DFT results

Task: estimate the DFT-HSE06 result for a neutral La vacancy defect in La2CuGa4Al3 (space group P-4m2) (30-atom cell, from the pure elements) (remark: doubtful: it includes the strain energy of another functional's geometry).
Answer: formation enthalpy 3.92 eV

Q: What does MACE-MPA-0 (machine-learned potential) give for a neutral Pd vacancy (next to 8 Pd and 4 Ta) in TaPd7 (space group C2/m) (32-atom cell, Pd-rich)?
A: The formation enthalpy is 1.66 eV.

Q: What does DFT (LDA) give for a neutral Br vacancy in a sheet of H3OBr (35-atom cell, from the pure elements) (remark: doubtful: it includes the strain energy of another functional's geometry)?
A: The formation enthalpy is 4.34 eV.

Task: estimate the r2SCAN+D4 result for a neutral Na vacancy defect in CsNa2H2F (space group Immm) (30-atom cell, from the pure elements).
Answer: formation enthalpy 3.19 eV

Q: What does MS-PBEl give for a neutral Zr antisite on the Hf site (site 1 of 3) in HfZrCN (space group P3m1) (36-atom cell, from the pure elements) (remark: doubtful: it includes the strain energy of another functional's geometry)?
A: The formation enthalpy is 0.05 eV.

Q: What does DFT-r2SCAN give for a neutral Si vacancy defect (site 2 of 3) in Ca2Rh3AlSi4 (space group P-4m2) (30-atom cell, from the pure elements)?
A: The formation enthalpy is 1.65 eV.

Q: What does DFT-PBEsol give for a neutral Rh-on-Sc antisite (8-fold site) in Sc3Rh4Cu (space group R-3m) (32-atom cell, from the pure elements)?
A: The formation enthalpy is 3.17 eV.

Task: estimate the DFT-r2SCAN result for a neutral Y vacancy (14-fold site) in Y4AuAl3 (space group P4/mmm) (32-atom cell, from the pure elements).
Answer: formation enthalpy 1.61 eV

Q: What does optB88-vdW give for a neutral Sc-on-Pd antisite in Sc2PdAg (space group Fm-3m) (32-atom cell, from the pure elements) (remark: doubtful: it includes the strain energy of another functional's geometry)?
A: The formation enthalpy is 2.44 eV.

Q: What does r2SCAN+SOC give for a neutral Si vacancy defect (site 2 of 3) in Sc2IrPd3Si4 (space group P-4m2) (40-atom cell, from the pure elements) (remark: doubtful: it includes the strain energy of another functional's geometry)?
A: The formation enthalpy is 1.08 eV.

Task: estimate the DFT-PBEsol result for a neutral interstitial H atom in Ga2Al2PAs3 (space group Pmm2) (32-atom cell, from the pure elements).
Answer: formation enthalpy 1.80 eV

Q: What does MS0 give for a neutral Ti vacancy defect (site 1 of 2) in Ti3FePd12 (space group P-6m2) (48-atom cell, from the pure elements) (remark: doubtful: it includes the strain energy of another functional's geometry)?
A: The formation enthalpy is 4.42 eV.

Task: estimate the SevenNet-l3i5 (machine-learned potential) result for a neutral C interstitial in TaNb2SiC4 (space group P3m1) (32-atom cell, from the pure elements).
Answer: formation enthalpy 2.05 eV

Task: estimate the SevenNet-l3i5 (machine-learned potential) result for a neutral In vacancy defect (site 1 of 7) in In7GaP5As3 (space group P3m1) (48-atom cell, from the pure elements).
Answer: formation enthalpy 2.79 eV

Q: What does DFT-PBEsol give for a neutral Bi antisite on the Te site (site 1 of 2) in Y6Ge2BiTe3 (space group C2/m) (36-atom cell, from the pure elements) (remark: doubtful: it relaxed to a cell whose proportions differ from the given one's by over 8%)?
A: The formation enthalpy is 1.17 eV.

Q: What does rMS-RPBEl give for a neutral H interstitial in CoPtNi6 (space group P-6m2) (24-atom cell, from the pure elements) (remark: doubtful: it includes the strain energy of another functional's geometry)?
A: The formation enthalpy is 0.29 eV.

Task: estimate the DFT-HSE06 result for a neutral W interstitial in Ta3WC3 (space group R3m) (28-atom cell, from the pure elements) (remark: doubtful: it includes the strain energy of another functional's geometry).
Answer: formation enthalpy 9.74 eV

Q: What does DFT-r2SCAN give for a neutral vanadium vacancy defect (site 1 of 2) in TiV2MoN4 (space group P3m1) (32-atom cell, from the pure elements)?
A: The formation enthalpy is 4.20 eV.

Task: estimate the DFT-PBEsol result for a neutral Ta antisite on the W site (next to 4 Ta, 1 V and 9 W) in TaVW4 (space group P4/mmm) (24-atom cell, from the pure elements).
Answer: formation enthalpy 0.17 eV

Task: estimate the DFT-HSE06 result for a neutral native Be interstitial in BeCu2I4 (space group I-42m) (35-atom cell, from the pure elements) (remark: doubtful: it includes the strain energy of another functional's geometry).
Answer: formation enthalpy 2.23 eV

Task: estimate the DFT-HSE06 result for a neutral Ca vacancy defect in SrCaZn2As3 (space group P-1) (28-atom cell, from the pure elements) (remark: doubtful: it includes the strain energy of another functional's geometry).
Answer: formation enthalpy 4.14 eV

Q: What does optB86b-vdW give for a neutral Ta antisite on the Si site in Ta4CoSi (space group I422) (24-atom cell, from the pure elements) (remark: doubtful: it includes the strain energy of another functional's geometry)?
A: The formation enthalpy is 3.87 eV.

Task: estimate the WC result for a neutral S vacancy defect (next to 4 Zn) in MgZn3S2Se2 (space group R3m) (32-atom cell, from the pure elements) (remark: doubtful: it includes the strain energy of another functional's geometry).
Answer: formation enthalpy 3.90 eV

Q: What does PET-MAD-S 1.6 (machine-learned potential) give for a neutral Ga vacancy defect (next to 6 Ga) in Zn3Ga5 (space group R-3m) (32-atom cell, Ga-rich)?
A: The formation enthalpy is -0.16 eV.